Simulation summary

formula, symmetry, case, theory, remark, result
Fe, -, "(0001) film, about 8 Å thick, with In for the outermost Fe", LDA+SOC, -, work function 3.14 eV
Ba2MnO6Po, Fm-3m, "(110) surface, 5.8 Å thick layer", DFT (PBEsol), not the ground state, largest spin moment on one atom 2.186 μB
AlIn2Zr3, P4/mmm, -, DFT (PBEsol), -, volume 20.4 Å³/atom
Ta8V, I4/mmm, "Sc substituting for Ta (14-fold site), 1 in 24", hybrid DFT (HSE06), -, density of states within about 0.4 eV of the Fermi level 1.132 states/eV per atom
In4MgMnS3Se5, P1, -, DFT (r2SCAN), doubtful: it includes the strain energy of another functional's geometry, energy of mixing from MgMnIn4S8 and MgMnIn4Se8 in the R3m structure 12.70 meV/atom
CdGeK2Se4, I-42m, "(001) surface, 10.2 Å thick layer", DFT (PBEsol), -, ionization energy 5.28 eV
AlCuMnPt, F-43m, "(110) surface, 8.5 Å thick layer", vdW-DF-cx, -, net moment 0.98 μB/atom
Nb8V2Mo, C2/m, "(110) surface, 8.7 Å film", DFT (PBEsol), -, density of states within about 0.2 eV of the Fermi level 1.239 states/eV per atom
CsH3Mg, R-3m, "sodium dopant on a magnesium site (site 1 of 2), Na doping level: 8.33%", DD-r²SCANH, -, largest spin moment on one atom 0.042 μB
Cs4K4TeSe3, I4mm, -, DFT (r2SCAN), -, hole mass (harmonic mean over directions) 1.690 m_e; shear modulus (Hill average) 6.11 GPa; Young's modulus (Hill average) 16.12 GPa; energy of mixing from CsKSe and CsKTe in the P4/nmm structure 6.873 meV/atom; Poisson's ratio (Hill average) 0.320; longitudinal speed of sound in a polycrystal 2.583 km/s
Ca3Cu2Ni2As4, P-3m1, -, OFR2, -, density of states within about 0.4 eV of the Fermi level 0.383 states/eV per atom
Cu4La2MgSi3, C222, -, hybrid DFT (HSE06), -, density of states within about 0.4 eV of the Fermi level 0.355 states/eV per atom
Se3Y4Zn, I4/mmm, "neutral missing zinc atom, periodic cell with 32 atoms", DFT (r2SCAN), -, density of states within about 0.4 eV of the Fermi level 0.435 states/eV per atom
CuInMg4, C2/c, "(100) surface, 7.6 Å thick layer", MACE-MPA-0 (machine-learned potential), -, surface energy 0.75 J/m2
Au4HfV, P4/mmm, -, PET-OMat-S (machine-learned potential), -, shear modulus (Hill average) 47.59 GPa; Young's modulus (Hill average) 128.1 GPa; elastic constant C11 161.1 GPa; elastic constant C12 138.5 GPa; elastic constant C13 102.9 GPa; elastic constant C33 239.3 GPa
CoIr2Ru, P4/mmm, "(110) surface, 7.5 Å thick layer", DFT (LDA), doubtful: it includes the strain energy of another functional's geometry, surface energy 3.44 J/m2